DFT results

When a short-circuited W(110)/Hf0.5Zr0.5O2(001)/W(110) capacitor with a polar Pca2_1 film (8 cation planes thick, ordered alloy, bcc W strained to fit the film, abrupt single-domain model, polarization counted from cubic fluorite, with 1 O removed for each outermost cation at its top interface, polarized toward the top interface) is calculated with RPBE on r²SCAN+rVV10 geometries (remark: not checked against measurements), the shift in the top-electrode electron injection barrier, referenced to the stoichiometric interface is -1.28 eV.
When a short-circuited Pt(001)/PbTiO3(001)/Pt(001) capacitor with a tetragonal P4mm film (17 cation planes thick, ending in TiO2, fcc Pt strained to fit the film, abrupt single-domain model, with Zr in place of all the outermost cations at its top interface, polarized away from the top interface) is calculated with RPBE on r²SCAN+rVV10 geometries (remark: not checked against measurements), the shift in the top-electrode electron injection barrier, referenced to the stoichiometric interface is -0.26 eV.
We ran r²SCAN+rVV10 on a short-circuited Mo(110)/Hf0.5Zr0.5O2(001)/Mo(110) capacitor with a polar Pca2_1 film (8 cation planes thick, ordered alloy, bcc Mo strained to fit the film, abrupt single-domain model, polarization counted from cubic fluorite, with Ta in place of all the outermost cations and 1/2 O added for each outermost cation at its top interface, polarized toward the top interface) (remark: not checked against measurements) and found that its shift in the top-electrode electron injection barrier, referenced to the stoichiometric interface is -0.17 eV.
When a ferroelectric o-phase (Pca21) Hf0.5Zr0.5O2 (001) layer between two grounded Ti-terminated TiN (111) contacts (8 cation planes thick, ordered alloy, rock-salt TiN strained to fit the film, abrupt single-domain model, polarization counted from cubic fluorite, with 1/2 O removed for each outermost cation at its top interface, polarized toward the top interface) is calculated with LDA on r²SCAN+rVV10 geometries (remark: not checked against measurements; the film became distorted at an interface; the reference film became distorted at an interface), the shift in the top-electrode electron injection barrier, referenced to the stoichiometric interface is 0.08 eV.
When a shorted capacitor of tetragonal (P4mm) BaTiO3 (001) between RuO2-ended SrRuO3(001) electrodes (17 cation planes thick, ending in BaO, cubic perovskite SrRuO3 strained to fit the film, abrupt single-domain model, with Sr in place of all the outermost cations at its top interface, polarized away from the top interface) is calculated with r²SCAN+rVV10 (remark: not checked against measurements; sensitive to spin; sensitive to spin in the reference capacitor), the shift in the top-electrode electron injection barrier, referenced to the stoichiometric interface is 0.05 eV.
When a shorted capacitor of polar (Pca21) Hf0.5Zr0.5O2 (111) between Ru(0001) electrodes (6 cation planes thick, ordered alloy, hcp Ru strained to fit the film, abrupt single-domain model, polarization counted from cubic fluorite, with 1/2 O added and 1/2 H added for each outermost cation at its top interface, polarized away from the top interface) is calculated with RPBE on r²SCAN+rVV10 geometries (remark: not checked against measurements), the shift in the top-electrode electron injection barrier, referenced to the stoichiometric interface is 0.46 eV.